Compound; Case; Method; Remark; Valence band edge relative to the wurtzite VBM, with levels aligned at the anions [eV]; CBO with respect to the wurtzite phase (anion-aligned, positive if higher than in wurtzite) [eV]
Mg/Mo co-doped rocksalt GaN with 25% Mg and 8.33% Mo on the cation sites; stress-free, one quasi-random Ga32Mg12Mo4N48 cell; HSE06 on r²SCAN+rVV10 geometries; not checked against measurements; -0.60; 0.29